{"compound": "C", "space_group": "Fd-3m", "system": "Be on C's site, charge 0, spin 1, about Cs symmetry", "method": "DD-PBE0 on HSE06 geometries", "total spin population on the Be atoms [electrons]": 0.22, "total spin population on the C atoms [electrons]": 1.78}